DFT results

Within DFT-r2SCAN, MoAs2 in C2/m, No. 12 (+2.25% [001]/[010] shear strain) is found to have a ⟨dNN⟩ of 2.540 Å, a shortest Mo nearest-neighbour distance of 2.566 Å and a distance from molybdenum to the furthest atom in its first coordination sphere of 3.326 Å.
Within DFT-r2SCAN, Ga3B3As4Sb2 in P3m1, No. 156 (same cell size and shape as Al3B3As4Sb2) is found to have a ⟨dNN⟩ of 2.292 Å and a ⟨dNN⟩ (Ga site, 4-fold coordination) of 2.433 Å.
KN3 in R-3m, No. 166 (+2.25% [1-100]/[11-20] shear strain) was studied in DFT-r2SCAN, where its ⟨dNN⟩ equals 1.594 Å, its shortest K nearest-neighbour distance equals 2.850 Å and its distance from potassium to the furthest atom in its first coordination sphere equals 2.857 Å.
Zr5In3 in Cmmm, No. 65 (same cell size and shape as Ti5In3) was studied in DFT-r2SCAN, where its ⟨dNN⟩ equals 2.929 Å and its ⟨dNN⟩ (Zr site, 12-fold coordination) equals 2.972 Å.
Within DFT-r2SCAN, SnSi3 in Pmmn (-4.5% uniaxial strain along [010], other dimensions held) is found to have a ⟨dNN⟩ of 2.360 Å, a shortest Sn nearest-neighbour distance of 2.537 Å and a distance from tin to the furthest atom in its first coordination sphere of 2.553 Å.
TiMoCN in P-6 (on the lattice of ZrMoCN) was studied in DFT-r2SCAN, where its ⟨dNN⟩ equals 2.095 Å and its mean first-shell distance at the Ti site equals 2.221 Å.
SiO2 in P6322 (+2.25% shear strain between [11-20] and [1-100]) was studied in DFT-r2SCAN, where its ⟨dNN⟩ equals 1.607 Å, its shortest O nearest-neighbour distance equals 1.602 Å and its distance from oxygen to the furthest atom in its first coordination sphere equals 1.613 Å.
Within DFT-r2SCAN, VB2 in R-3m, No. 166 (same cell size and shape as WB2) is found to have a ⟨dNN⟩ of 1.921 Å and a ⟨dNN⟩ (V site, 10-fold coordination) of 2.342 Å.
Sr2CdPSb in Cmc2_1, No. 36 (same cell size and shape as Sr2CdAsSb) was studied in DFT-HSE06, where its ⟨dNN⟩ equals 2.899 Å and its ⟨dNN⟩ (P site, 6-fold coordination) equals 2.973 Å.
TiTaNb2Mo4 in R-3m, No. 166 (same cell size and shape as TiTaW2Mo4) was studied in DFT-r2SCAN, where its ⟨dNN⟩ equals 2.730 Å and its ⟨dNN⟩ (Nb site, 8-fold coordination) equals 2.744 Å.
Within r2SCAN+rVV10, ordered TiSe1.25Te0.75 in P3m1, No. 156 (same cell size and shape as Mo4Se5Te3) is found to have a ⟨dNN⟩ of 2.601 Å and a ⟨dNN⟩ (Ti site, 6-fold coordination) of 2.614 Å.
Hf2OS in P6_3/mmc, No. 194 (same cell size and shape as Hf2CS) was studied in DFT-r2SCAN, where its ⟨dNN⟩ equals 2.392 Å and its ⟨dNN⟩ (O site, 6-fold coordination) equals 2.314 Å.
N in C2/c (+2% uniaxial strain along [001], other dimensions held) was studied in rev-vdW-DF2, where its ⟨dNN⟩ equals 1.108 Å, its shortest N nearest-neighbour distance equals 1.108 Å and its distance from nitrogen to the furthest atom in its first coordination sphere equals 1.108 Å.
InAgSe2 in P2/m, No. 10 (same cell size and shape as YAgSe2) was studied in DFT-r2SCAN, where its ⟨dNN⟩ equals 2.641 Å and its ⟨dNN⟩ (In site, 6-fold coordination) equals 2.829 Å.
Within DFT-r2SCAN, TiO3 in R-3c, No. 167 (same cell size and shape as IrO3) is found to have a ⟨dNN⟩ of 1.913 Å and a ⟨dNN⟩ (Ti site, 6-fold coordination) of 1.913 Å.
Within DFT-HSE06, LaNiBi in F-43m (+3.6% shear strain between [001] and [110]) is found to have a ⟨dNN⟩ of 2.847 Å, a shortest Bi nearest-neighbour distance of 2.836 Å and a distance from bismuth to the furthest atom in its first coordination sphere of 2.963 Å.
Pt2CuLi in Fm-3m, No. 225 (same cell size and shape as Pt2CuZn) was studied in DFT-r2SCAN, where its ⟨dNN⟩ equals 2.610 Å and its ⟨dNN⟩ (Li site, 8-fold coordination) equals 2.610 Å.
Within DFT-r2SCAN, Zr5Ru3 in P4/mmm, No. 123 (-2.25% [110] uniaxial strain, lateral dimensions fixed) is found to have a ⟨dNN⟩ of 2.785 Å, a shortest Zr nearest-neighbour distance of 2.783 Å and a distance from zirconium to the furthest atom in its first coordination sphere of 3.684 Å.
Within DFT-r2SCAN, HfAg in P21/m (on the lattice of HfPd) is found to have a ⟨dNN⟩ of 2.705 Å and a ⟨dNN⟩ (Ag site, 9-fold coordination) of 2.821 Å.
BaZn2SiSn in I4mm (on the lattice of BaZn2AlSn) was studied in DFT-r2SCAN, where its ⟨dNN⟩ equals 2.847 Å and its ⟨dNN⟩ (Si site, 5-fold coordination) equals 2.674 Å.
Within DFT-HSE06, Co2SbAsS2 in P2_1, No. 4 (+3% [001] uniaxial strain, lateral dimensions fixed) is found to have a ⟨dNN⟩ of 2.325 Å, a shortest Sb nearest-neighbour distance of 2.447 Å and a distance from antimony to the furthest atom in its first coordination sphere of 2.516 Å.
NbZrAg in I4mm, No. 107 (same cell size and shape as HfZrAg) was studied in DFT-r2SCAN, where its ⟨dNN⟩ equals 2.987 Å and its ⟨dNN⟩ (Nb site, 12-fold coordination) equals 3.085 Å.
Within DFT-r2SCAN, Zr4GaO2S in P-6m2 (on the lattice of Zr4GaN2S) is found to have a ⟨dNN⟩ of 2.419 Å and a ⟨dNN⟩ (O site, 6-fold coordination) of 2.316 Å.
Na2InGaH4 in Amm2 (+2.4% uniaxial strain along [001], other dimensions held) was studied in DFT-r2SCAN, where its ⟨dNN⟩ equals 1.905 Å, its shortest Na nearest-neighbour distance equals 2.433 Å and its distance from sodium to the furthest atom in its first coordination sphere equals 2.613 Å.
Within DFT-r2SCAN, RuO2 in P4_2/mnm, No. 136 (+1.5% [100] uniaxial strain, lateral dimensions fixed) is found to have a ⟨dNN⟩ of 1.947 Å, a shortest Ru nearest-neighbour distance of 1.947 Å and a distance from ruthenium to the furthest atom in its first coordination sphere of 1.991 Å.
Within DFT-r2SCAN, PNO in Cc, No. 9 (biaxially strained by +3% in the (001) plane, cell otherwise fixed) is found to have a ⟨dNN⟩ of 1.570 Å, a shortest N nearest-neighbour distance of 1.554 Å and a distance from nitrogen to the furthest atom in its first coordination sphere of 1.556 Å.
FrTl2NbS4 in I-42m, No. 121 (+1.6% [110] uniaxial strain, lateral dimensions fixed) was studied in DFT-r2SCAN, where its ⟨dNN⟩ equals 2.668 Å, its shortest Tl nearest-neighbour distance equals 3.154 Å and its distance from thallium to the furthest atom in its first coordination sphere equals 3.172 Å.
Ti2AgAl3 in Cmmm, No. 65 (biaxially strained by +1.5% in the (010) plane, cell otherwise fixed) was studied in DFT-r2SCAN, where its ⟨dNN⟩ equals 2.822 Å, its shortest Ag nearest-neighbour distance equals 2.826 Å and its distance from silver to the furthest atom in its first coordination sphere equals 2.906 Å.
Within DFT-r2SCAN, Na2AgAs in Cmcm (on the lattice of Na2AgSb) is found to have a ⟨dNN⟩ of 2.856 Å and a ⟨dNN⟩ (As site, 2-fold coordination) of 2.578 Å.
Within HSE06+D3, GaSeI in C2/m, No. 12 (same cell size and shape as AlSeI) is found to have a ⟨dNN⟩ of 2.474 Å and a ⟨dNN⟩ (Ga site, 4-fold coordination) of 2.474 Å.
WO2F2 in Cmcm, No. 63 was studied in r2SCAN+rVV10 (remark: doubtful), where its ⟨dNN⟩ equals 1.794 Å.
Within DFT-r2SCAN, Nb4N2SnS in P-6m2 (on the lattice of Nb4B2SnS) is found to have a ⟨dNN⟩ of 2.361 Å and a ⟨dNN⟩ (N site, 6-fold coordination) of 2.192 Å.